Computed values

- Mg$_2$Cd$_5$STe$_6$ (space group R3m, #160): PET-OMat-S (machine-learned potential) elastic constant C$_{44}$ 11.23 GPa, VRH Poisson's ratio 0.339, longitudinal acoustic velocity (polycrystalline average) 3.302 km s⁻¹, polycrystalline shear wave velocity 1.629 km s⁻¹, elastic Debye temperature θ$_D$ 167.7 K
- LaPdSb (space group F$\bar{4}$3m, #216): PBEsol elastic constant C$_{44}$ 30.31 GPa, VRH Poisson's ratio 0.316, longitudinal acoustic velocity (polycrystalline average) 4.151 km s⁻¹, polycrystalline shear wave velocity 2.154 km s⁻¹, elastic Debye temperature θ$_D$ 243.6 K
- Ga$_2$Al$_3$PBi$_4$ (space group R3m, #160): SevenNet-0 (machine-learned potential) elastic constant C$_{44}$ 13.23 GPa, VRH Poisson's ratio 0.353, longitudinal acoustic velocity (polycrystalline average) 3.149 km s⁻¹, polycrystalline shear wave velocity 1.502 km s⁻¹, elastic Debye temperature θ$_D$ 161.2 K
- Cu$_2$CdI$_4$ (space group P$\bar{4}$2m, #111): PET-OMat-S (machine-learned potential) elastic constant C$_{44}$ 12.87 GPa, VRH Poisson's ratio 0.302, longitudinal acoustic velocity (polycrystalline average) 2.539 km s⁻¹, polycrystalline shear wave velocity 1.353 km s⁻¹, elastic Debye temperature θ$_D$ 138.5 K
- Rb$_3$MoO$_3$F$_3$ (space group R3, #146): MACE-MPA-0 (machine-learned potential) elastic constant C$_{44}$ 14.49 GPa, VRH Poisson's ratio 0.313, longitudinal acoustic velocity (polycrystalline average) 3.471 km s⁻¹, polycrystalline shear wave velocity 1.810 km s⁻¹, elastic Debye temperature θ$_D$ 220.3 K
- MgGeP$_2$ (space group I$\bar{4}$2d, #122): PET-OMAD-S (machine-learned potential) elastic constant C$_{44}$ 41.28 GPa, VRH Poisson's ratio 0.306, longitudinal acoustic velocity (polycrystalline average) 5.970 km s⁻¹, polycrystalline shear wave velocity 3.157 km s⁻¹, elastic Debye temperature θ$_D$ 375.3 K
- W6Ge2P (space group P-62m): PET-OMat-S (machine-learned potential) elastic constant C$_{44}$ 96.20 GPa, VRH Poisson's ratio 0.356, longitudinal acoustic velocity (polycrystalline average) 4.760 km s⁻¹, polycrystalline shear wave velocity 2.252 km s⁻¹, elastic Debye temperature θ$_D$ 305.1 K
- ScPdCu (space group I4mm): PET-MAD-S 1.6 (machine-learned potential) elastic constant C$_{44}$ 50.49 GPa, VRH Poisson's ratio 0.315
- AgCuHgSiSe4 (space group I-4): PBEsol elastic constant C$_{44}$ 26.77 GPa, VRH Poisson's ratio 0.361, longitudinal acoustic velocity (polycrystalline average) 3.761 km s⁻¹, polycrystalline shear wave velocity 1.752 km s⁻¹, elastic Debye temperature θ$_D$ 205.1 K
- Ti2GaC (space group R3m): PET-OMat-S (machine-learned potential) elastic constant C$_{44}$ 79.79 GPa, VRH Poisson's ratio 0.224, longitudinal acoustic velocity (polycrystalline average) 6.888 km s⁻¹, polycrystalline shear wave velocity 4.106 km s⁻¹, elastic Debye temperature θ$_D$ 563.4 K
- HfGeO$_4$ (space group I4$_1$/amd, #141): PET-OMat-S (machine-learned potential) elastic constant C$_{44}$ 87.40 GPa, frequency of the highest optical mode at Γ in the computed cell 870.9 1/cm, VRH Poisson's ratio 0.311, longitudinal acoustic velocity (polycrystalline average) 6.561 km s⁻¹, polycrystalline shear wave velocity 3.435 km s⁻¹, elastic Debye temperature θ$_D$ 501.9 K
- TiCu$_2$Zn (space group F$\bar{4}$3m, #216): PBEsol elastic constant C$_{44}$ 106.9 GPa, isotropically averaged Drude plasma energy 3.692 eV, direction-averaged resistivity scaling figure of merit (ρ$_{0λ}$) 14.70 10⁻¹⁶ Ω m², VRH Poisson's ratio 0.340